First-principles data

DFT (r2SCAN) gives tetragonal Li9WN5 in I-4, No. 82 a net magnetic moment μ of 0.00 μ_B/atom.

HSEsol gives triclinic Mg13ZnGe14Sb27P in P1, No. 1 a ρ_calc of 4.67 g/cm3 and an energy relative to competing phases of 97 meV atom⁻¹.

DFT (r2SCAN) gives rhombohedral Nd16O25 in R3, No. 146 a volume per atom of 17.0 Å³ per atom.

DFT (r2SCAN) gives rhombohedral Sc6IrO12 in R-3, No. 148 (remark: the magnetic order is undecided) a maximum local moment m_max of 1.20 μB, a J_s of 0.16 T and an energy change from FM to the most stable non-FM ordering of -5 meV per magnetic atom.